Task: estimate the DFT-r2SCAN result for RaCa(BO₃)F (Cm).
Answer: B 2p electron count per atom (filled states) 1.1, B 2p-band center vs. VBM (occupied states) -3.91 eV, O 2p electron count per atom (filled states) 5.2, O 2p-band center vs. VBM (occupied states) -2.33 eV, F 2p electron count per atom (filled states) 5.8 and F 2p-band center vs. VBM (occupied states) -3.89 eV